Computed values

When ordered Zr0.5Ti0.5Si in Amm2 is calculated with PET-MAD-S 1.6 (machine-learned potential), the V/N is 16.3 Å³ per atom. When intermetallic Au4CuSn in Cmmm is calculated with DFT-PBEsol, the V/N is 16.9 Å³ per atom. When TiZr5C3 (titanium zirconium carbide) in R3 is calculated with DFT-PBEsol, the V/N is 16.3 Å³ per atom. When intermetallic SrCaPtZn in F-43m is calculated with BLYP, the V/N is 25.9 Å³ per atom. When Cd2Ge2PAs3 in C2 is calculated with DFT (r2SCAN), the V/N is 24.5 Å³ per atom. When AlLuO3 (aluminum lutetium oxide) in P-6m2 is calculated with DFT (r2SCAN), the V/N is 14.0 Å³ per atom. We ran DFT (LDA) on Ca4Sn2SeO7 in Pm and found that its V/N is 13.9 Å³ per atom. When TaTiN2 (tantalum titanium nitride) in Pmn21 is calculated with DFT (r2SCAN), the V/N is 12.6 Å³ per atom. We ran DFT-PBEsol on CaCoAuGe2 in F222 and found that its V/N is 17.8 Å³ per atom. When Hf2TiAlC4 in Pmmm is calculated with DFT-PBEsol, the V/N is 11.2 Å³ per atom. We ran PET-MAD-S 1.6 (machine-learned potential) on CdPb3Sn2S6 in Pm and found that its V/N is 25.5 Å³ per atom. When CsAcSeTe in R3m (-0.8% uniaxial strain along [0001]) is calculated with hybrid DFT (HSE06), the V/N is 42.3 Å³ per atom. When B3GaN4 in P3m1 is calculated with SevenNet-0 (machine-learned potential), the V/N is 7.2 Å³ per atom. We ran DFT (r2SCAN) on WC-type RuB and found that its V/N is 10.1 Å³ per atom. We ran hybrid DFT (HSE06) on ZnAlBSe4 in I-4 and found that its V/N is 22.0 Å³ per atom. We ran PBEsol+D3(BJ) on ZnCdSn3O8 (zinc cadmium tin oxide) in Cm ([010] axis strained uniaxially by +0.5%) and found that its V/N is 13.0 Å³ per atom.